Compound & Symmetry & Method & Remark & net magnetic moment μ [μB/atom] \\
\hline
ZnInAsTe & R3m & rev-vdW-DF2 & - & 0.0 \\
Ba2GeP2 & P21/c & HSE06+D3 & - & 0.0 \\
Sc4AsTe3 & Pm-3m & DFT (r2SCAN) & - & 0.0 \\
Ti₃TaCo₈ & R3m & DFT (r2SCAN) & - & 0.7 \\
Li₂TcF₆ & P4₂/mnm & DFT (r2SCAN) & the magnetic order is undecided & 0.0 \\
CaSO₃ & Pnma & DFT (r2SCAN) & - & 0.0 \\
CrTi₄N₅ & I4/m & DFT (r2SCAN) & - & 0.0 \\
SrCa₃Sn₄O₁₂ & Pm & r2SCAN+rVV10 & - & 0.0 \\
Ac₂SnTe & I4₁/amd & r2SCAN+rVV10 & - & 0.0 \\
Mg2SeS & Pna21 & hybrid DFT (HSE06) & - & 0.0 \\
ilmenite-type LiAsO3 & R-3 & hybrid DFT (HSE06) & - & 0.0 \\
ZnCrO₄ & Cmcm & HSE06+D3 & - & 0.0 \\
Hf₂Pd₃Zn & P3̄m1 & DFT (r2SCAN) & - & 0.0 \\
Zn₃Te₂Se & Cc & hybrid DFT (HSE06) & - & 0.0 \\
Y₂Si₃O₃N₄ melilite & - & DFT (r2SCAN) & - & 0.0 \\
Ta₆Mo & C2/m & DFT (r2SCAN) & - & 0.0 \\